DFT results

Formula & Case & Theory & Remark & Result \\
\hline
(0001)-oriented WZ GaN between two shorted LaNiO$_3$(001) electrodes terminated by LaO planes & single domain, 8 cation planes thick, cubic perovskite LaNiO$_3$ strained to the film's lattice & PBEsol on r2SCAN+rVV10 geometries & the same calculation in HSE06 missed its lab check; an electrode reconstructed; an interface reacted; in GaN, electron barriers came out too high and hole barriers too low & electron Schottky barrier height with polarization pointing away from the interface 1.22 eV; φ$_{Bn}$ at the interface where P points from the film into the electrode 0.33 eV; p-type Schottky barrier with polarisation pointing away from the interface 0.70 eV; hole Schottky barrier height with polarization pointing toward the interface 1.59 eV \\
short-circuited Cr/BaTiO$_3$/Cr heterostructure (tetragonal P4mm film, all layers (001)-oriented) & 17 cation planes thick, ending in BaO, bcc Cr strained to fit the film, started as one domain, polarity named as it started & PBEsol with a finer k-mesh on r2SCAN+rVV10 geometries & the same calculation in HSE06 missed its lab check; the film split into two opposed domains, so its polarization and field are only means; carriers spilled into the film in r2SCAN+rVV10, so barriers and fields reflect a pinned band edge, not the interface; rough, as the potential in the film isn't linear & electron Schottky barrier height with polarization pointing away from the interface -0.46 eV; φ$_{Bn}$ at the interface where P points from the film into the electrode -0.48 eV; p-type Schottky barrier with polarisation pointing away from the interface 2.21 eV; hole Schottky barrier height with polarization pointing toward the interface 2.23 eV \\
wurtzite-phase Zn$_{0.67}$Mg$_{0.33}$O (0001) layer between two grounded Al-terminated CoAl (001) contacts & 8 cation planes thick, ordered alloy with zigzag chains of the rarer cation, CsCl-type CoAl strained to fit the film, single domain & spin-polarized r2SCAN+rVV10 on geometries relaxed without spin & the same calculation in HSE06 missed its lab check; an interface reacted; sensitive to the k-mesh; carriers spilled into the film in r2SCAN+rVV10, so barriers and fields reflect a pinned band edge, not the interface & electron Schottky barrier height with polarization pointing away from the interface -0.40 eV; φ$_{Bn}$ at the interface where P points from the film into the electrode -0.58 eV; p-type Schottky barrier with polarisation pointing away from the interface 2.54 eV; hole Schottky barrier height with polarization pointing toward the interface 2.73 eV \\
orthorhombic (Pca2_1) HfO$_2$(111) ferroelectric capacitor with Ru(0001) electrodes at zero bias & 6 cation planes thick, hcp Ru strained to fit the film, abrupt single-domain model, polarization counted from cubic fluorite, with 1/2 O added and 1/2 H added for each outermost cation at its top interface, polarized toward the top interface & PBEsol on r2SCAN+rVV10 geometries & the same calculation in HSE06 missed its lab check & electron Schottky barrier height with polarization pointing away from the interface 1.87 eV; φ$_{Bn}$ at the interface where P points from the film into the electrode 2.05 eV; p-type Schottky barrier with polarisation pointing away from the interface 2.52 eV; hole Schottky barrier height with polarization pointing toward the interface 2.34 eV \\
short-circuited Pt/BaTiO$_3$/Pt heterostructure (tetragonal P4mm film, all layers (001)-oriented) & 17 cation planes (TiO$_2$ termination), fcc Pt in-plane strained to match the film, abrupt single-domain, top-side terminal cations entirely replaced by Nb, P up with the top interface on its head side & LDA on r2SCAN+rVV10 geometries & the same calculation in HSE06 missed its lab check; a band edge may be pinned at the Fermi level & electron Schottky barrier height with polarization pointing away from the interface 0.27 eV; φ$_{Bn}$ at the interface where P points from the film into the electrode 0.43 eV; p-type Schottky barrier with polarisation pointing away from the interface 1.51 eV; hole Schottky barrier height with polarization pointing toward the interface 1.35 eV \\
short-circuited MoN(0001)/ZrO$_2$(001)/MoN(0001) capacitor with a polar Pca2_1 film and Mo-terminated electrodes & single-domain film of 8 cation layers, sharp interfaces, MoN (NiAs structure) strained to the film lattice, P relative to cubic fluorite & r2SCAN+rVV10 & the same calculation in HSE06 missed its lab check; the electrode is strained by up to 7.6% & electron Schottky barrier height with polarization pointing away from the interface 1.12 eV; φ$_{Bn}$ at the interface where P points from the film into the electrode 2.04 eV; p-type Schottky barrier with polarisation pointing away from the interface 3.29 eV; hole Schottky barrier height with polarization pointing toward the interface 2.37 eV \\
a shorted capacitor of polar (Pca21) ZrO2 (001) between Mo(110) electrodes & 8 cation planes thick, bcc Mo strained to fit the film, abrupt single-domain model, polarization counted from cubic fluorite, with 1/2 F added for each outermost cation at its top interface, polarized away from the top interface & PBEsol with a finer k-mesh on r2SCAN+rVV10 geometries & the same calculation in HSE06 missed its lab check & electron Schottky barrier height with polarization pointing away from the interface 1.21 eV; φ$_{Bn}$ at the interface where P points from the film into the electrode 1.21 eV; p-type Schottky barrier with polarisation pointing away from the interface 2.64 eV; hole Schottky barrier height with polarization pointing toward the interface 2.65 eV \\
Ru(0001)/w-Al$_{0.67}$Sc$_{0.33}$N(0001)/Ru(0001) junction in short circuit & 8 cation planes thick, ordered alloy with zigzag chains of the rarer cation, hcp Ru strained to fit the film, abrupt single-domain model, with 1/3 N removed for each outermost cation at its top interface, polarized toward the top interface & LDA on r2SCAN+rVV10 geometries & the same calculation in HSE06 missed its lab check & electron Schottky barrier height with polarization pointing away from the interface 1.05 eV; φ$_{Bn}$ at the interface where P points from the film into the electrode 0.55 eV; p-type Schottky barrier with polarisation pointing away from the interface 1.62 eV; hole Schottky barrier height with polarization pointing toward the interface 2.11 eV \\
parallel-plate capacitor of wurtzite-type Al$_{0.67}$Sc$_{0.33}$N(0001) with both Pt(111) plates grounded & 8 cation planes thick, ordered alloy with zigzag chains of the rarer cation, fcc Pt strained to fit the film, abrupt single-domain model, with 1 N removed and 1 O added for each outermost cation at its top interface, polarized toward the top interface & r2SCAN+rVV10 & the same calculation in HSE06 missed its lab check; a band edge is near the Fermi level in r2SCAN+rVV10, so carriers may spill into the film & electron Schottky barrier height with polarization pointing away from the interface 1.57 eV; φ$_{Bn}$ at the interface where P points from the film into the electrode -0.11 eV; p-type Schottky barrier with polarisation pointing away from the interface 1.26 eV; hole Schottky barrier height with polarization pointing toward the interface 2.94 eV \\
(001)-oriented tetragonal P4mm BaTiO$_3$ sandwiched between SrO-terminated SrRuO$_3$(001) (bottom) and Pt(001) (top), with the electrodes shorted & TiO$_2$-ended film 17 cation planes thick, cubic perovskite SrRuO$_3$ and fcc Pt in-plane matched to the film, abrupt single-domain, down-polarized state reached by spontaneous switching from up & LDA on r2SCAN+rVV10 geometries & the same calculation in HSE06 missed its lab check; sensitive to spin; a band edge is near the Fermi level in r2SCAN+rVV10, so carriers may spill into the film & electron Schottky barrier height with polarization pointing away from the interface 0.25 eV; φ$_{Bn}$ at the interface where P points from the film into the electrode -0.01 eV; p-type Schottky barrier with polarisation pointing away from the interface 1.53 eV; hole Schottky barrier height with polarization pointing toward the interface 1.79 eV \\
short-circuited TiN(111)/Hf$_{0.5}$Zr$_{0.5}$O$_2$(001)/TiN(111) capacitor with a polar Pca2_1 film and N-terminated electrodes & 8 cation planes thick, ordered alloy, rock-salt TiN strained to fit the film, abrupt single-domain model, polarization counted from cubic fluorite, with 1/2 O added and 1/2 H added for each outermost cation at its top interface, polarized toward the top interface & PBEsol with a finer k-mesh on r2SCAN+rVV10 geometries & the same calculation in HSE06 missed its lab check; an electrode reconstructed & electron Schottky barrier height with polarization pointing away from the interface 1.87 eV; φ$_{Bn}$ at the interface where P points from the film into the electrode 2.11 eV; p-type Schottky barrier with polarisation pointing away from the interface 2.17 eV; hole Schottky barrier height with polarization pointing toward the interface 1.93 eV \\
t-phase (P42/nmc) ZrO$_2$(100) capacitor with shorted top and bottom Ni(001) electrodes & thickness 8 cation planes, lattice fixed to that of the polar phase, pseudocubic notation, in-plane fourfold axis along the long axis of the polar phase, fcc Ni electrodes matched to the film, abrupt single-domain & HSE06 band edges on the r2SCAN+rVV10 line-up & this method missed its lab check & average electron Schottky barrier of the top and bottom interfaces 1.42 eV; valence band offset to the electrode Fermi level, averaged over both interfaces 4.34 eV \\
t-BaTiO$_3$(001) (space group P4mm) between VN(001) electrodes in short circuit & 16 cation planes thick, ending in TiO2 below and BaO above, rock-salt VN strained to fit the film, abrupt single-domain model, polarized toward the top interface & PBEsol with a finer k-mesh on r2SCAN+rVV10 geometries & the same calculation in HSE06 missed its lab check; carriers spilled into the film in r2SCAN+rVV10, so barriers and fields reflect a pinned band edge, not the interface & electron Schottky barrier height with polarization pointing away from the interface -0.11 eV; φ$_{Bn}$ at the interface where P points from the film into the electrode -0.01 eV; p-type Schottky barrier with polarisation pointing away from the interface 1.93 eV; hole Schottky barrier height with polarization pointing toward the interface 1.83 eV \\
a shorted capacitor of wurtzite Al0.67Sc0.33N (0001) between Mo(110) electrodes & 8 cation planes thick, ordered alloy with zigzag chains of the rarer cation, bcc Mo strained to fit the film, single domain, with In in place of all the outermost cations at its top interface, polarized away from the top interface & HSE06 band edges on the r2SCAN+rVV10 line-up & this method missed its lab check; an interface reacted & electron Schottky barrier height with polarization pointing away from the interface 1.82 eV; φ$_{Bn}$ at the interface where P points from the film into the electrode 1.70 eV; p-type Schottky barrier with polarisation pointing away from the interface 2.29 eV; hole Schottky barrier height with polarization pointing toward the interface 2.41 eV \\
parallel-plate capacitor of wurtzite-type Zn$_{0.67}$Mg$_{0.33}$O(0001) with both Au(111) plates grounded & film: 8 cation layers, single domain, alloy ordering: zigzag minority-cation chains, electrodes: FCC Au strained to film, interfaces: abrupt & r2SCAN+rVV10 & the same calculation in HSE06 missed its lab check; an electrode reconstructed & electron Schottky barrier height with polarization pointing away from the interface 1.16 eV; φ$_{Bn}$ at the interface where P points from the film into the electrode 0.53 eV; p-type Schottky barrier with polarisation pointing away from the interface 1.00 eV; hole Schottky barrier height with polarization pointing toward the interface 1.63 eV \\
a shorted capacitor of wurtzite Al0.67Sc0.33N (0001) between Pd(110) electrodes & 8 cation planes thick, ordered alloy with zigzag chains of the rarer cation, fcc Pd strained to fit the film, abrupt single-domain model & HSE06 band edges on the r2SCAN+rVV10 line-up & this method missed its lab check; the electrode is strained by up to 5.6%; an electrode reconstructed & electron Schottky barrier height with polarization pointing away from the interface 2.54 eV; φ$_{Bn}$ at the interface where P points from the film into the electrode 1.77 eV; p-type Schottky barrier with polarisation pointing away from the interface 1.40 eV; hole Schottky barrier height with polarization pointing toward the interface 2.18 eV \\
shorted wurtzite-Al$_{0.67}$Sc$_{0.33}$N (0001) capacitor with Pt(111) as the lower and Au(111) as the upper electrode & 8 cation planes thick, ordered alloy with zigzag chains of the rarer cation, fcc Pt and fcc Au strained to fit the film, abrupt single-domain model, polarized away from the top interface & LDA on r2SCAN+rVV10 geometries & the same calculation in HSE06 missed its lab check & electron Schottky barrier height with polarization pointing away from the interface 1.90 eV; φ$_{Bn}$ at the interface where P points from the film into the electrode 1.73 eV; p-type Schottky barrier with polarisation pointing away from the interface 0.81 eV; hole Schottky barrier height with polarization pointing toward the interface 0.98 eV \\
a shorted capacitor of tetragonal (P4mm) PbZr0.5Ti0.5O3 (001) between LaO-ended LaNiO3(001) electrodes & 17 cation planes thick, ending in (Zr,Ti)O2, ordered alloy, cubic perovskite LaNiO3 strained to fit the film, abrupt single-domain model & r2SCAN+rVV10 & the same calculation in HSE06 missed its lab check; the electrode is strained by up to 5.1%; sensitive to spin; carriers spilled into the film in r2SCAN+rVV10, so barriers and fields reflect a pinned band edge, not the interface & electron Schottky barrier height with polarization pointing away from the interface 1.75 eV; φ$_{Bn}$ at the interface where P points from the film into the electrode -0.18 eV; p-type Schottky barrier with polarisation pointing away from the interface 1.09 eV; hole Schottky barrier height with polarization pointing toward the interface 3.02 eV \\
orthorhombic (Pca2_1) ZrO$_2$(001) ferroelectric capacitor with W(110) electrodes at zero bias & 8 cation planes thick, bcc W strained to fit the film, abrupt single-domain model, polarization counted from cubic fluorite, with 1/2 N added for each outermost cation at its top interface, polarized toward the top interface & HSE06 band edges on the r2SCAN+rVV10 line-up & this method missed its lab check & electron Schottky barrier height with polarization pointing away from the interface 1.95 eV; φ$_{Bn}$ at the interface where P points from the film into the electrode 1.87 eV; p-type Schottky barrier with polarisation pointing away from the interface 3.61 eV; hole Schottky barrier height with polarization pointing toward the interface 3.69 eV \\
orthorhombic (Pca2_1) ZrO$_2$(111) ferroelectric capacitor with Re(0001) electrodes at zero bias & 6 cation monolayers, misfit taken up by straining the hcp Re, atomically abrupt interfaces, no domain walls, polarization referred to the cubic fluorite structure & RPBE on r2SCAN+rVV10 geometries & the same calculation in HSE06 missed its lab check & electron Schottky barrier height with polarization pointing away from the interface 1.22 eV; φ$_{Bn}$ at the interface where P points from the film into the electrode 1.04 eV; p-type Schottky barrier with polarisation pointing away from the interface 2.70 eV; hole Schottky barrier height with polarization pointing toward the interface 2.88 eV \\
shorted MIM capacitor with a monoclinic (P21/c) Hf$_{0.5}$Zr$_{0.5}$O$_2$(001) dielectric and Ir(110) electrodes & 8 cation planes thick, ordered alloy, clamped to the polar phase's lattice, twofold axis a along the polar phase's long axis, fcc Ir strained to fit the film, abrupt single-domain model & PBEsol with a finer k-mesh on r2SCAN+rVV10 geometries & the same calculation in HSE06 missed its lab check & average electron Schottky barrier of the top and bottom interfaces 1.78 eV; valence band offset to the electrode Fermi level, averaged over both interfaces 2.04 eV \\
a shorted capacitor of polar (Pca21) Hf0.5Zr0.5O2 (001) between Mo(110) electrodes & 8 cation planes thick, ordered alloy, bcc Mo strained to fit the film, abrupt single-domain model, polarization counted from cubic fluorite, with Ti in place of all the outermost cations at its top interface, polarized toward the top interface & PBEsol on r2SCAN+rVV10 geometries & the same calculation in HSE06 missed its lab check & φ$_{Bn}$ at the interface where P points from the film into the electrode 1.89 eV \\
wurtzite-phase Al$_{0.67}$Sc$_{0.33}$N (0001) layer between two grounded Ti-terminated TiN (111) contacts & 8 cation planes thick, zigzag ordering of the rarer cation, rock-salt TiN electrode strained to the film, abrupt single-domain, Ru substituted for all metal of the first electrode plane at the top interface, P oriented toward the top interface & r2SCAN+rVV10 & the same calculation in HSE06 missed its lab check; the electrode is strained by up to 5.6% & electron Schottky barrier height with polarization pointing away from the interface 0.66 eV; φ$_{Bn}$ at the interface where P points from the film into the electrode 1.77 eV; p-type Schottky barrier with polarisation pointing away from the interface 2.69 eV; hole Schottky barrier height with polarization pointing toward the interface 1.58 eV \\
orthorhombic (Pca2_1) ZrO$_2$(111) ferroelectric capacitor with Ru(0001) electrodes at zero bias & 6 cation planes thick, hcp Ru strained to fit the film, abrupt single-domain model, polarization counted from cubic fluorite, with 1 O added for each outermost cation at its top interface, polarized toward the top interface & PBEsol on r2SCAN+rVV10 geometries & the same calculation in HSE06 missed its lab check & electron Schottky barrier height with polarization pointing away from the interface 1.39 eV; φ$_{Bn}$ at the interface where P points from the film into the electrode 1.82 eV; p-type Schottky barrier with polarisation pointing away from the interface 2.43 eV; hole Schottky barrier height with polarization pointing toward the interface 2.00 eV \\